beta-silicon nitride, O_N-C_Si, charge 0, spin 1/2, on the N site with 3 Si at a mean 1.73 Å, about Cs symmetry, nucleus: N with 1 C at 1.46 Å and 2 Si at 1.76 to 1.78 Å, 1.46 Å from the atom with the most spin, mean of 2 alike | DD-PBE0 on HSE06 geometries (remark: the sign means little, as η is near 1) | CQ(¹⁴N): -3.57 MHz
gaseous GaMe3(NHMe2), name: (dimethylamine)trimethylgallium | ωB97M-V//ωB97X-D3(BJ) (remark: not checked against measurements) | vertical ionization potential: 8.75 eV | adiabatic IP: 7.69 eV
one Cr atom on free-standing monolayer 1T-TiS2 with two S vacancies, one in each face and as close as they can be | r2SCAN+rVV10 (remark: not checked against measurements; the empty opening is metastable; assumes that the spin changes freely; a lower state that displaces an atom of the sheet isn't counted; a site away from the opening is lower) | through-sheet diffusion barrier from the deepest site: 1.51 eV
3C-SiC (F-43m), B on C's site, 3C polytype, charge 0, spin 1/2, about C1 symmetry, nucleus: C with 4 Si at 1.88 to 1.90 Å, 3.14 Å from the atom with the most spin | PBEsol on HSE06 geometries | isotropic HFCC for ¹³C: 6.56 MHz | ¹³C anisotropic hyperfine parameter b (A∥ = a + 2b): 5.06 MHz | spin-up minus spin-down electron count in the atom's Voronoi cell: 0.047 electrons
wurtzite-type Ga0.75Sc0.25N with boron substituted on 2.08% of the cation sites, cell and ions relaxed to zero stress, one Ga35Sc12BN48 SQS cell, single ferroelectric domain | DFT-r2SCAN (remark: the same calculation in r2SCAN+rVV10 missed its lab check) | d33: 8.3 pm/V | d31: -3.3 pm/V | d15: -2.7 pm/V | piezoelectric strain coefficient d33,f of a laterally clamped film, along c: 5.33 pm/V
NiGe2 (nickel digermanide) (Cmce), r2SCAN-optimized geometry, lattice parameters a > b > c | r2SCAN + SOC | (ρ₀λ)_a, constant mean free path: 20.8 ×10⁻¹⁶ Ω m² | resistivity–mean free path product for transport along b, constant-λ approximation: 10.5 ×10⁻¹⁶ Ω m² | c-axis ρ₀λ figure of merit in the constant-mean-free-path approximation: 10.4 ×10⁻¹⁶ Ω m² | ρλ product (constant mean free path, from the direction-averaged conductivity): 12.5 ×10⁻¹⁶ Ω m²
N_O defect in a-In-Ga-O (In/Ga = 1/2), threefold O site in the pristine host with Ga at 1.84 Å and In at 2.11 and 2.19 Å, EF = EC, ½N2 and ½O2 as references | DFT-r2SCAN (remark: a learned potential made the glass; not checked against measurements, and a related check on crystals missed; one site in one model) | E_form, charge state -1: 3.78 eV
reaction Al(dmap)Cl2* → Al(dmap)Cl* + Cl* on Al/Ni-terminated NiAl(110), dmap: 1-dimethylamino-2-propoxide | harmonic transition-state theory on RPBE//rev-vdW-DF2 (remark: an adsorbate has partly split; the saddle has no imaginary mode on a rigid slab) | log₁₀ of the forward rate constant kf (s⁻¹) at 200 °C: 11.1 | log₁₀ of the forward rate constant kf (s⁻¹) at 300 °C: 11.5 | log₁₀ of the forward rate constant kf (s⁻¹) at 400 °C: 11.8
CH3N* → CH3* + N* on Co(0001) | rev-vdW-DF2 | transition-state C–N bond length for the bond being broken: 1.96 angstrom | ν_imag of the transition state (magnitude, slab frozen): 518 cm^-1 | net Bader charge on the adsorbate in the activated complex: -0.77 e | zero-point energy correction to the forward activation energy: -0.10 eV
gaseous SiH2(OSiMe3), name: dihydrido(trimethylsiloxo)silicon | ωB97X-D3(BJ) | ZPE: 3.593 eV
reaction of HF with SiH(SiH3)2(SiH2OH) in water to give SiH2F(OH) and SiH2(SiH3)2, non-ionized species at 1 mol·L⁻¹ in pure water, solvent not modeled explicitly | LC-ωPBE-D3(BJ)/SMD//B3LYP-D4 (remark: checked against only a few measurements; the continuum hydrates HF too weakly) | Gibbs free energy of reaction at 25 °C: -127.0 kJ/mol
gallium zinc oxide (amorphous, 1 Ga per 5 Zn), O atom (neighbours Ga at 1.81 Å (which has 4 O), Zn at 1.93 Å (3 O), Zn at 2.00 Å (5 O); 2.7 Å from the defect) at interstitial H (charge 0; as H on metal; nearest metals Zn at 1.6 Å, Zn at 1.7 Å, Zn at 2.6 Å, Zn at 2.7 Å and Ga at 3.3 Å) | LAK on r2SCAN geometries (remark: a learned potential made the glass; the structure isn't a minimum in HSE06; this form is never the stable one in HSE06) | A_iso(¹⁷O): -18.5 MHz | ¹⁷O hyperfine coupling Axx (smallest-magnitude principal value): -3.5 MHz | intermediate-magnitude principal value of the ¹⁷O hyperfine tensor: -3.8 MHz | oxygen-17 principal hyperfine parameter A of largest magnitude: -48.3 MHz
gas-phase reaction SiH2Me2 + HF → SiHMe2F + H2 | transition-state theory on ωB97M-V//PBE0-D3(BJ) (remark: not checked against measurements; the barrier from the reactants' complex may be much higher) | log10(k′/s⁻¹), with k′ the pseudo-first-order rate constant at 100 Pa co-reactant and 200 °C: -9.4 | log10(k′/s⁻¹), with k′ the pseudo-first-order rate constant at 100 Pa co-reactant and 300 °C: -7.2 | log10(k′/s⁻¹), with k′ the pseudo-first-order rate constant at 100 Pa co-reactant and 400 °C: -5.6
InGaZnO4 in a low-density amorphous state at 4.75 g/cm³, Ga atom (neighbours O at 1.81, 1.87, 1.90 and 1.93 Å; nearest metal Zn at 2.94 Å; 3.75 Å from the defect) at an O vacancy (charge +2; the missing O was bonded to 1 In and 2 Ga; nearest metals In at 2.0 Å, Ga at 2.7 Å, Ga at 3.0 Å, Ga at 3.2 Å and Ga at 3.7 Å) | HSE06 on r2SCAN geometries (remark: such values missed their lab check; a learned potential made the glass; includes a lasting rearrangement of the glass) | C_Q (e²qQ/h) of ⁷¹Ga: 31.9 MHz | quadrupolar asymmetry parameter ηQ: 0.62
amorphous InGaZnO_x (In/Ga/Zn molar ratio 5/1/6), O atom (bonded to 1 In and 3 Zn; 2.54 Å from the defect) at interstitial H (charge -1; as H on metal; nearest metals In at 1.9 Å, Zn at 1.9 Å, Zn at 2.4 Å, In at 2.5 Å and Ga at 3.2 Å) | DFT-r2SCAN (remark: such values missed their lab check; a learned potential made the glass; usually not the lowest form at this charge) | ¹⁷O quadrupole coupling C_Q (eQV_zz/h): 3.71 MHz | quadrupolar asymmetry parameter ηQ: 0.36
MoOI2* → MoI2* + O* on Mo(110) | harmonic transition-state theory on rev-vdW-DF2 (remark: this method missed its lab check on barriers; a bond is so stretched that an adsorbate may be little more than its pieces; the saddle has no imaginary mode on a rigid slab) | log10 of the backward rate constant in site⁻¹ s⁻¹ at 300 °C and unit coverages: 6.4